Simulation summary

* 4H-SiC, doped with 10^19.3 cm⁻³ Al, grown at 2050 °C with anion share 1 and 10^−1 bar of hydrogen, annealed at 2050 °C: our DFT code (r²SCAN) (remark: hydrogen from H2 or its compound with the anion, whichever gives it the lower chemical potential) log10 of the holes per cm³ 18.54, acceptor level 0.160 eV, supersaturation -1.11 eV
* 10^18.25 cm⁻³ P-doped ZnTe from growth at 550 °C and anion share 0.45: VASP (PBEsol with hybrid band edges) log10 of the holes per cm³ 18.10, log10 of the compensating charge per cm³ 14.46, supersaturation 0.144 eV
* 10^20.7 cm⁻³ Ta-doped WS₂ from growth at 1100 °C and anion share 0.9: VASP (PBEsol with hybrid band edges) log10 of the holes per cm³ 20.70, supersaturation 0.220 eV